We ran DD-PBE0 on HSE06 geometries on yttrium on the hafnium site (Y_{Hf}) in o-hafnium dioxide (space group #29) (charge 0, spin 1/2, about C1 symmetry, nucleus: Hf with 7 O at 2.03 to 2.25 Å, 2.25 Å from the atom with the most spin) (remark: a lower, rearranged state exists; the defect's images may have set the spin's place; the electron may be partly the host's own; the isotropic part lacks core polarization) and found that its Hf-177 isotropic HFCC is -8.67 MHz and its axial part (A∥ − A_iso)/2 of the ¹⁷⁷Hf hyperfine tensor is 0.33 MHz.